Crystal & System & Theory & Remark & Quadrupole coupling C_Q of ¹¹⁵In [MHz] \\
\hline
InGaZnO₄ (amorphous, quench rate = 3 K/ps) & In atom (bonded to 5 O at 2.08 to 2.21 Å), non-defective cell, melt-quench realization 7 & LAK on r2SCAN geometries & such values missed their lab check, which had only other elements; a learned potential made the glass & -138 \\